[r²SCAN] Ca2Ag5Zn2 [P4/mmm]: mean Bader charge on calcium atoms = 1.41 e, mean Bader charge on silver atoms = -0.50 e, mean Bader charge on zinc atoms = -0.16 e
[r2SCAN+rVV10] RbKGeI4 [I4mm]: mean Bader charge on rubidium atoms = 0.85 e, mean Bader charge on potassium atoms = 0.87 e, mean Bader charge on germanium atoms = 0.73 e, mean Bader charge on iodine atoms = -0.61 e
[r2SCAN+U] As2BaCrO8 [C2/m, no. 12]: mean Bader charge on barium atoms = 1.71 e, mean Bader charge on chromium atoms = 2.17 e, mean Bader charge on arsenic atoms = 2.83 e, mean Bader charge on oxygen atoms = -1.19 e
[r²SCAN] InMg3 [P63/mmc, no. 194]: mean Bader charge on magnesium atoms = 1.16 e, mean Bader charge on indium atoms = -3.47 e
[r²SCAN] HfInIrMg [P4mm, no. 99]: mean Bader charge on magnesium atoms = 1.58 e, mean Bader charge on hafnium atoms = 1.46 e, mean Bader charge on iridium atoms = -2.10 e, mean Bader charge on indium atoms = -0.95 e
[r²SCAN] Bi2Rh2Sr [P21/m, no. 11]: mean Bader charge on strontium atoms = 1.43 e, mean Bader charge on rhodium atoms = -0.74 e, mean Bader charge on bismuth atoms = 0.03 e
[r²SCAN] AsF6Na3 [P21/c, no. 14]: mean Bader charge on sodium atoms = 0.91 e, mean Bader charge on arsenic atoms = 2.02 e, mean Bader charge on fluorine atoms = -0.79 e
[r2SCAN+rVV10] Ba4Pt2Br [R-3m]: mean Bader charge on barium atoms = 1.06 e, mean Bader charge on platinum atoms = -1.70 e, mean Bader charge on bromine atoms = -0.86 e
[r2SCAN+rVV10] CCsEr6I12 [R-3, no. 148]: mean Bader charge on cesium atoms = 0.85 e, mean Bader charge on erbium atoms = 1.66 e, mean Bader charge on carbon atoms = -2.50 e, mean Bader charge on iodine atoms = -0.69 e
[r²SCAN] LuCm3V4O16 [C222, no. 21]: mean Bader charge on lutetium atoms = 2.30 e, Bader partial charge averaged over Cm sites = 2.23 e, mean Bader charge on vanadium atoms = 2.26 e, mean Bader charge on oxygen atoms = -1.13 e
[r²SCAN] CoCu3La4 [Pmm2, no. 25]: mean Bader charge on lanthanum atoms = 1.10 e, mean Bader charge on cobalt atoms = -1.15 e, mean Bader charge on copper atoms = -1.09 e
[r2SCAN+rVV10] Br6NaRbZr [P-31c, no. 163]: mean Bader charge on rubidium atoms = 0.86 e, mean Bader charge on sodium atoms = 0.87 e, mean Bader charge on zirconium atoms = 2.30 e, mean Bader charge on bromine atoms = -0.67 e
[r2SCAN+U+rVV10] Cl6Cs2MnSr [Fm-3m, no. 225]: mean Bader charge on cesium atoms = 0.88 e, mean Bader charge on strontium atoms = 1.60 e, mean Bader charge on manganese atoms = 1.47 e, mean Bader charge on chlorine atoms = -0.81 e
[r²SCAN] Ba2Fe2N3 [Cmce, no. 64]: mean Bader charge on barium atoms = 1.36 e, mean Bader charge on iron atoms = 0.86 e, mean Bader charge on nitrogen atoms = -1.48 e
[r²SCAN] Cu3GeO10P2 [P21/m, no. 11]: mean Bader charge on copper atoms = 1.30 e, mean Bader charge on germanium atoms = 2.52 e, mean Bader charge on phosphorus atoms = 3.88 e, mean Bader charge on oxygen atoms = -1.42 e
[r²SCAN] Mg2Au3 [Fdd2]: mean Bader charge on magnesium atoms = 1.62 e, mean Bader charge on gold atoms = -1.08 e